DFT results

MnPO4 [C2/c] by r2SCAN+U -> formation energy -2.3 eV per atom
NiZn2Ga [P63/mmc] by r2SCAN meta-GGA -> NN Ni–Ga separation 2.35 Å, NN Ni–Zn separation 2.50 Å
W3CoB4 [Pmm2] by r2SCAN meta-GGA -> bulk elastic modulus 342 GPa
MgIrSi [Pnma] by r2SCAN meta-GGA -> volume-normalized absorption cross section of a small nanosphere in water (400–700 nm) 16 μm²/μm³, volume-normalized absorption cross section of a small nanosphere in water (700–1350 nm) 7.3 μm²/μm³